Q: What does DFT (r2SCAN) give for orthorhombic Ca1 Mg5 Sn2 (Immm, #71)?
A: The resistivity times mean free path along worst axis is 40.7 ×10⁻¹⁶ Ω m².

Q: What does hybrid DFT (HSE06) give for K2TaCl6 (Fm-3m)?
A: The computed band gap is 1.17 eV.

Q: What does DFT (r2SCAN) give for monoclinic Bi3 In5 S12 (C2/m, #12)?
A: The shear modulus is 22.9 GPa, the Young's modulus is 58.8 GPa, the Poisson ratio is 0.28, the density is 5.60 g/cm³, the hydrostatic bulk modulus is 43.5 GPa and the universal anisotropy index is 0.68.

Task: estimate the DFT (r2SCAN) result for monoclinic Al1 Fe2 Sc8 (C2/m, #12).
Answer: plasma frequency 1.36 eV, rms Fermi velocity 1.57 ×10⁵ m/s, resistivity times mean free path 45.2 ×10⁻¹⁶ Ω m², lowest plasma frequency 1.31 eV, highest plasma frequency 1.46 eV and resistivity times mean free path along best axis 42.8 ×10⁻¹⁶ Ω m²

Q: What does r2SCAN+rVV10 give for monoclinic Br4 Hg1 Sn1 Tl2 (C2/m, #12)?
A: The electrons per atom (filled shells, Tl 6s) is 2.0, the band centre from the valence band top (filled shells, Tl 6s) is -4.21 eV, the electrons per atom (filled shells, Tl 6p) is 1.0, the electrons per atom (filled shells, Hg 5d) is 10, the band centre from the valence band top (filled shells, Hg 5d) is -5.41 eV and the electrons per atom (filled shells, Sn 5s) is 2.0.

Q: What does DFT (r2SCAN) give for tetragonal Fe3 Ga1 (I4/mmm, #139)?
A: The energy of formation is -0.09 eV per atom.

Q: What does DFT (r2SCAN) give for AgGe2SiAs4 (Fmm2)?
A: The elastic constant (C11) is 86.3 GPa, the elastic constant (C12) is 51.2 GPa, the elastic constant (C13) is 32.9 GPa, the elastic constant (C22) is 116 GPa, the elastic constant (C23) is 64.1 GPa and the elastic constant (C33) is 69.7 GPa.

Q: What does r2SCAN+U+rVV10 give for tetragonal Cl5 Cs1 K2 Mn1 (I4/mcm, #140)?
A: The energy of formation is -2.07 eV per atom.

Task: estimate the r2SCAN+rVV10 result for tetragonal Cu2 Mn1 Sn1 Te4 (I$\bar{4}$2m, #121).
Answer: elastic constant (C11) 66.1 GPa, elastic constant (C12) 43.4 GPa, elastic constant (C13) 42.8 GPa, elastic constant (C33) 70.1 GPa, elastic constant (C44) 25.5 GPa and elastic constant (C66) 28.0 GPa

Task: estimate the r2SCAN+rVV10 result for GaGeBr3 (Cmcm).
Answer: distance to the next valence band 0.35 eV

Task: estimate the DFT (r2SCAN) result for trigonal C2 Cr3 Ga2 Nb1 (P3m1, #156).
Answer: states at the Fermi level 0.26 per eV per atom

Task: estimate the r2SCAN+rVV10 result for La3AuN (P4/mbm).
Answer: reflectance (450 nm) 43 %, reflectance (550 nm) 51 %, reflectance (633 nm) 54 % and reflectance (650 nm) 54 %